Q: What does r²SCAN give for a neutral Ga vacancy in GaF3 (R-3c) (32-atom cell, Ga-rich) (remark: doubtful: it includes the strain energy of another functional's geometry)?
A: The defect formation energy is 15.28 eV.

Task: estimate the r²SCAN result for trigonal Cu2CdSnO4 (P312) (remark: doubtful).
Answer: N(E) within ~0.4 eV of EF 0.142 states/eV per atom

Task: estimate the HSE06+D3(BJ)-ATM result for NaInW2O8 (P2).
Answer: calculated widest gap in the density of states around EF 4.677 eV and calculated energy gap between occupied and unoccupied states 4.677 eV

Task: estimate the GGA-PBEsol result for Sn2Si2CGe3 (Pm).
Answer: a-axis lattice constant 5.558 Å, length of lattice vector b 3.910 Å, c-axis length 7.821 Å and conventional-cell β 90.25 deg

When Ge (Fd-3m) is measured, the vacancy formation energy is 192.9 kJ/mol.
Q: What does SCAN give for the neutral vacancy in diamond-cubic germanium (relative to the pure elements, supercell of 54 atoms) (remark: doubtful: it includes the strain energy of another functional's geometry)?
A: The defect formation energy is 2.64 eV.

As measured, undoped MgSiN2 (Pna21) has a band gap of 5.6 eV (X-ray emission and absorption).
Q: What does r²SCAN give for the neutral Si vacancy in orthorhombic magnesium silicon nitride (Pna21) (32-atom supercell)?
A: The calculated widest gap in the density of states around EF is 2.810 eV and the calculated energy gap between occupied and unoccupied states is 0.398 eV.

Task: estimate the SCAN result for tetragonal Ge2Si5C (100) (I-4) (10.5 Å thick film) (remark: doubtful: it includes the strain energy of another functional's geometry).
Answer: E_surf 1.64 J/m²

Q: What does GGA-PBE give for monoclinic InGaAlSb2As (Pm)?
A: The calculated energy gap between occupied and unoccupied states is 0.089 eV.

Q: What does GGA-PBEsol give for orthorhombic TiNbGe2 (010) (Cmmm) (7.0 Å thick film)?
A: The N(E) within ~0.2 eV of EF is 0.786 states/eV per atom.

Task: estimate the HSE03 result for a 2D sheet of rhombohedral PbSnI6 (R3) (2-layer).
Answer: CBM depth below vacuum 5.32 eV

Task: estimate the GGA-PBEsol result for B2 TiRu (110) (10.8 Å thick film).
Answer: average nearest-neighbour interatomic distance 2.589 Å, film thickness (nucleus to nucleus) 8.650 Å and minimum nearest-neighbour distance 2.514 Å

Q: What does MACE-MPA-0 (machine-learned potential) give for Fe substituting for Ga (site 1 of 2) in Ga2AlAs3 (P3m1) (1 in 8)?
A: The substitution energy is 1.60 eV.